Within r²SCAN, LaMgNi2Ga2 (space group P-3m1) (at 6 GPa) is found to have a wavenumber of the lowest-lying optical phonon at the Brillouin zone centre (negative if imaginary) of 102.7 cm^-1.

Within EAM (force field), Ti5Pt3 (space group P-4m2) is found to have a wavenumber of the lowest-lying optical phonon at the Brillouin zone centre (negative if imaginary) of 60.21 cm^-1.

Within GGA-PBEsol, CuIn3Sb2Te2 (space group P-4m2) (uniaxial strain ε = -1% along [100]) is found to have a wavenumber of the lowest-lying optical phonon at the Brillouin zone centre (negative if imaginary) of 32.46 cm^-1.

Within SevenNet-l3i5 (machine-learned potential), Sr2ZrO3F2 (space group P4/nmm) is found to have a wavenumber of the lowest-lying optical phonon at the Brillouin zone centre (negative if imaginary) of -41.78 cm^-1.

Within r²SCAN, Cd2Zr3O8 (space group C2/m) is found to have a wavenumber of the lowest-lying optical phonon at the Brillouin zone centre (negative if imaginary) of 90.99 cm^-1, an average electronic part of the relative permittivity of 4.153 and a zero-frequency electronic refractive index (directional average) of 2.038.

YClBr2 (space group C2/m) (+2.25% equibiaxial strain in (001), other strain components zero) was studied in r2SCAN+D3(BJ), where its wavenumber of the lowest-lying optical phonon at the Brillouin zone centre (negative if imaginary) equals 39.07 cm^-1.

Within EAM (force field), AlAg2 (space group I4/mmm) (remark: doubtful: it relaxed to a cell whose proportions differ from the given one's by over 8%) is found to have a wavenumber of the lowest-lying optical phonon at the Brillouin zone centre (negative if imaginary) of 131.2 cm^-1.

Hf2Ru (space group P4/mmm) was studied in HSE, where its wavenumber of the lowest-lying optical phonon at the Brillouin zone centre (negative if imaginary) equals 67.65 cm^-1.